Simulation summary

We ran HSE on O vacancy near the amorphous HfO2/amorphous Al2O3 interface (1.9 Å into the amorphous HfO2 from interface 1, total charge +2, reaction: H in the O vacancy + H on a nearby anion → the vacancy + H2) (remark: one path at one site in one model; the vacancy has moved by the end; the reactants have a lower arrangement; not checked against measurements) and found that its total-energy change from initial to final state is -1.78 eV. We ran RPBE on a regular Hf-O bond near the interface of amorphous HfO2 on monolayer WS2 (2.2 Å into the amorphous HfO2 from interface 1, total charge 0, reaction: Hf-O + HF → Hf-F + H-O) (remark: one path at one site in one model; the start was held apart, and is no minimum; not checked against measurements) and found that its total-energy change from initial to final state is -1.34 eV. When an intact Ga–O bond close to the SiO2/polar-face GaN interface (0.0 Å into the GaN from interface 1, the Ga face, (0001), of GaN against SiO2, total charge 0, reaction: among the atoms of Ga-O + HF, a step that breaks Ga-O, Ga-F and O-H and forms Ga-F, Ga-O and O-H) is calculated with r²SCAN+rVV10 (remark: one path at one site in one model; may include a change elsewhere in the stack; not checked against measurements), the total-energy change from initial to final state is -0.65 eV. When a Ge dangling bond (backed by two Ge and one O) near the interface of GeO2 on Ge(001) (0.9 Å into the Ge from interface 1, total charge 0, reaction: Ge-F + H2O → Ge-OH + HF) is calculated with HSE (remark: one path at one site in one model; not checked against measurements), the total-energy change from initial to final state is 0.09 eV. When an O dangling bond (backed by two Hf) near the interface of amorphous HfO2 on monolayer WSe2 (1.2 Å into the amorphous HfO2 from interface 2, total charge 0, reaction: O-H + H′2 → O-H′ + HH′) is calculated with r²SCAN+rVV10 (remark: one path at one site in one model; an end point may not be fully relaxed; not checked against measurements), the total-energy change from initial to final state is 0.00 eV. When an O vacancy near the interface of SiO2 on Si0.5Ge0.5(001) strained to Si (0.9 Å into the Si0.5Ge0.5 from interface 1, total charge 0, reaction: among the atoms of Si-Si + NH3, a step that breaks N-H and forms Si-H) is calculated with r²SCAN (remark: one path at one site in one model; not checked against measurements), the total-energy change from initial to final state is -0.44 eV. We ran r²SCAN on an As dangling bond (backed by two Ga and one Al) near the interface of Al2O3 on As-terminated GaAs(001) (1.0 Å into the GaAs from interface 2, the lower As-terminated (001) face of GaAs against Al2O3, total charge +1, reaction: among the atoms of As-H, a step that breaks As-H and forms As-H and As-As) (remark: one path at one site in one model; not checked against measurements) and found that its total-energy change from initial to final state is -0.35 eV. When an As dangling bond (backed by one As, one Ga and one In) near the interface of Al2O3 on As-terminated In0.5Ga0.5As(001) (1.4 Å into the In0.5Ga0.5As from interface 2, the lower As-terminated (001) face of In0.5Ga0.5As against Al2O3, total charge 0, reaction: among the atoms of As-Cl + H2O, a step that breaks As-Cl, Al-O, Al-O and O-H and forms As-O, O-H, O-Al, Al-Cl and Al-O) is calculated with r²SCAN+rVV10 (remark: one path at one site in one model; an end point may not be fully relaxed; the path dips below its start; not checked against measurements), the total-energy change from initial to final state is 1.36 eV. We ran r²SCAN+rVV10 on a regular Hf-O bond near the interface of HfO2 on GaAs(110) (1.8 Å into the amorphous HfO2 from interface 1, the upper (110) face of GaAs against HfO2, total charge 0, reaction: Hf-O + H2 → Hf-H + H-O) (remark: one path at one site in one model; the reactants have a lower arrangement; the products have a lower arrangement; not checked against measurements) and found that its total-energy change from initial to final state is 0.72 eV. When a Si dangling bond (backed by two Si and one O) near the interface of SiO2 on Si0.75Ge0.25(001) strained to Si (0.7 Å into the Si0.75Ge0.25 from interface 2, total charge 0, reaction: Si-F → bare Si + F in a nearby bond) is calculated with HSE (remark: one path at one site in one model; not checked against measurements), the total-energy change from initial to final state is 2.09 eV. When an O vacancy near the interface of nitrided SiO2 on the polar faces of 4H-SiC (5.6 Å into the amorphous SiO2 from interface 1, the Si face, (0001), of 4H-SiC against nitrided SiO2, total charge 0, reaction: Si-Si + HF → Si-F + H-Si) is calculated with RPBE (remark: one path at one site in one model; may include a change elsewhere in the stack; not checked against measurements), the total-energy change from initial to final state is -2.20 eV. When a regular Si-N bond near the interface of Si3N4 on Si(001) (1.8 Å into the amorphous Si3N4 from interface 1, total charge 0, reaction: among the atoms of Si-N + H2O, a step that breaks Si-N and O-H and forms Si-O and N-H) is calculated with HISS (remark: one path at one site in one model; not checked against measurements), the total-energy change from initial to final state is -0.32 eV. When O vacancy near the amorphous HfO2/amorphous In3GaZn2O8 interface (0.8 Å into the amorphous HfO2 from interface 1, total charge +2, reaction: H in the O vacancy + H on a nearby anion → the vacancy + H2) is calculated with HSE (remark: one path at one site in one model; the vacancy has moved by the end; may include a change elsewhere in the stack; the reactants have a lower arrangement; not checked against measurements), the total-energy change from initial to final state is -0.83 eV. When a Si dangling bond (backed by one Ge, one O and one Si) near the interface of HfO2/SiO2 on Si0.75Ge0.25(001) strained to Si (0.6 Å into the Si0.75Ge0.25 from interface 1, the upper (001) face of Si0.75Ge0.25 against SiO2, total charge 0, reaction: Si-F → bare Si + F in a nearby bond) is calculated with HISS (remark: one path at one site in one model; not checked against measurements), the total-energy change from initial to final state is 2.48 eV. We ran HSE on a Ge dangling bond (backed by three Ge) near the interface of HfO2 on Ge(001) (0.7 Å into the Ge from interface 2, the lower (001) face of Ge against HfO2, total charge 0, reaction: Ge-H + HF → Ge-F + H2) (remark: one path at one site in one model; an end point may not be fully relaxed; the path dips below its start; not checked against measurements) and found that its total-energy change from initial to final state is 0.36 eV. When a Si dangling bond back-bonded to three Si atoms near the HfO2/Si(001) interface (0.6 Å into the Si from interface 1, the upper (001) face of Si against HfO2, total charge 0, reaction: Si-F + H2O → Si-OH + HF) is calculated with HSE (remark: one path at one site in one model; the bonds that change differ from those named; an end point may not be fully relaxed; the path dips below its end; not checked against measurements), the total-energy change from initial to final state is 0.47 eV. We ran r²SCAN+rVV10 on a regular Si-O bond near the interface of amorphous Y2O3 on amorphous SiO2 (0.7 Å into the amorphous SiO2 from interface 1, total charge 0, reaction: among the atoms of Si-O + a free H atom, a step that breaks Y-O, Y-O and Si-O and forms Y-O, Y-O, Y-O and O-H) (remark: one path at one site in one model; an end point may not be fully relaxed; may include a change elsewhere in the stack; not checked against measurements) and found that its total-energy change from initial to final state is -0.49 eV. When a regular Al-O bond near the interface of amorphous Al2O3 on monolayer MoS2 (2.1 Å into the amorphous Al2O3 from interface 1, total charge 0, reaction: among the atoms of Al-O + HF, a step that breaks Al-O, Al-O, Al-O and O-H and forms Al-O, Al-O and O-H) is calculated with HISS (remark: one path at one site in one model; may include a change elsewhere in the stack; not checked against measurements), the total-energy change from initial to final state is -0.36 eV. We ran r²SCAN+rVV10 on an O vacancy near the interface of SiO2 on relaxed Si0.25Ge0.75(001) (0.1 Å into the Si0.25Ge0.75 from interface 1, total charge 0, reaction: Si-Si + HF → Si-F + H-Si) (remark: one path at one site in one model; an end point may not be fully relaxed; the path dips below its start; the path dips below its end; not checked against measurements) and found that its total-energy change from initial to final state is 0.01 eV.